PET-OMat-S (machine-learned potential) gives Sn_Al in AlFe4Si3 [P4/mmm] (substituted fraction x = 1/4) a substitution energy of 2.76 eV.
r²SCAN gives Co_Ti (7-fold site) in Te4Ti5 [I4/m] (substituted fraction x = 1/15) a substitution energy of 1.59 eV.
r²SCAN predicts that Gd substituting for Y (site 2 of 3) in monoclinic Y2O3 [C2/m] (1 in 18) has a substitution energy of 0.38 eV.
GGA-PBEsol gives Ba substituting for La in RbK2LaBr6 [R3] (1 in 4) a substitution energy of 2.73 eV.
HSE06+D3(BJ) predicts that Cl_S (next to 3 Ta) in S2Se4Sn2Ta [P3m1] (substituted fraction x = 1/8) has a substitution energy of -0.61 eV.
GGA-PBEsol predicts that F_O (site 4 of 5) in AlO5ScTi [Cmc2_1] (substituted fraction x = 1/30) has a substitution energy of 0.29 eV.
GGA-PBEsol predicts that Ga_In (next to 4 Au and 2 Ni) in Au5In4Ni [P-1] (substituted fraction x = 1/12) has a substitution energy of 0.04 eV.
rev-vdW-DF2 gives Bi_Mo (next to 5 S and 1 Te) in ordered W0.5Mo0.5S1.75Te0.25 [Pm] (substituted fraction x = 1/4) (remark: doubtful: it includes the strain energy of another functional's geometry) a substitution energy of 5.89 eV.
GGA-PBEsol predicts that Nb_Ta (site 1 of 2) in N4Ta2TiW [P3m1] (substituted fraction x = 1/8) has a substitution energy of -0.05 eV.
GGA-PBEsol gives Ge_As (site 1 of 3) in AgAs3Sn2 [Cc] (substituted fraction x = 1/18) a substitution energy of 0.34 eV.
GGA-PBEsol predicts that As_Al (next to 9 Al and 3 Mn) in Al8Mn5 [R3m] (substituted fraction x = 1/16) has a substitution energy of 0.54 eV.
GGA-PBEsol gives Zn substituting for Ni in YNiIn2 [Cmcm] (1 in 8) a substitution energy of 0.42 eV.
PET-OMat-S (machine-learned potential) predicts that Ce substituting for V in VRh3 [Pm-3m] (1 in 8) has a substitution energy of -0.30 eV.
GGA-PBEsol predicts that Au substituting for Mg in Ba2MgBi2 [C2/c] (1 in 6) has a substitution energy of 0.61 eV.
mBEEF gives Co_Ni (9-fold site) in MgNiSc [P31m] (substituted fraction x = 1/9) (remark: doubtful: it includes the strain energy of another functional's geometry) a substitution energy of 0.66 eV.
GGA-PBEsol gives Mn_W (6-fold site) in HfW2 [P6_3/mmc] (substituted fraction x = 1/24) a substitution energy of -0.09 eV.
GGA-PBEsol predicts that Pd_Rh in MgRhScZn [F-43m] (substituted fraction x = 1/8) has a substitution energy of -0.34 eV.
LDA predicts that Ba_Rb in AuC2Rb [P4/mmm] (substituted fraction x = 1/8) (remark: doubtful: it includes the strain energy of another functional's geometry) has a substitution energy of -1.23 eV.
TM gives Sn_In (site 7 of 8) in ordered InP0.5As0.375Sb0.125 [Cm] (substituted fraction x = 1/16) (remark: doubtful: it includes the strain energy of another functional's geometry) a substitution energy of 0.79 eV.
GGA-PBEsol gives Fe_Pd (site 2 of 2) in D022 Pd3V [I4/mmm] (substituted fraction x = 1/24) (remark: doubtful) a substitution energy of 0.56 eV.
MACE-MPA-0 (machine-learned potential) predicts that Si_Ga in Co2CrGa [Fm-3m] (substituted fraction x = 1/8) has a substitution energy of -0.69 eV.
MACE-MPA-0 (machine-learned potential) predicts that Pb_Ge in GeIrTi [P-62c] (substituted fraction x = 1/12) has a substitution energy of 1.58 eV.
HSE gives Si_Al (next to 1 As, 1 Ga and 2 P) in ordered Ga0.625Al0.375P0.625As0.375 [P1] (substituted fraction x = 1/6) (remark: doubtful: it includes the strain energy of another functional's geometry) a substitution energy of 1.50 eV.
r²SCAN-L predicts that Pt_As in niobium monoarsenide [I4_1md] (substituted fraction x = 1/18) (remark: doubtful: it includes the strain energy of another functional's geometry) has a substitution energy of 2.36 eV.
PET-OMat-S (machine-learned potential) gives P_Se (3-fold site) in CdRbSe2Tl [C2/m] (substituted fraction x = 1/12) a substitution energy of 2.17 eV.
HSE gives Nb_Ga in chalcopyrite silver gallium disulfide (substituted fraction x = 1/8) a substitution energy of 0.62 eV.
r²SCAN+D3(BJ)-ATM predicts that Ta_Mo in Mo2Nb2O11 [R-3m] (substituted fraction x = 1/4) has a substitution energy of 0.07 eV.
r²SCAN+rVV10 gives Fe_Co (site 1 of 4) in Co8Sc3Sn [P3m1] (substituted fraction x = 1/24) (remark: doubtful: it includes the strain energy of another functional's geometry) a substitution energy of -0.05 eV.
PET-MAD-S 1.6 (machine-learned potential) predicts that Al_Si (site 2 of 3) in β′-Mg9Si5 (substituted fraction x = 1/10) has a substitution energy of 0.68 eV.
r²SCAN+rVV10 predicts that Ni_Si in CoRhSi2Sr [I-4m2] (substituted fraction x = 1/10) has a substitution energy of 2.32 eV.
HSE gives Zr_Ca (next to 8 In, 3 Pt and 2 Sn) in Ca2In3Pt2Sn [Cm] (substituted fraction x = 1/8) (remark: doubtful: it includes the strain energy of another functional's geometry) a substitution energy of 0.95 eV.
r²SCAN gives Bi substituting for As in La4Ge2As [I-42d] (1 in 4) a substitution energy of 1.15 eV.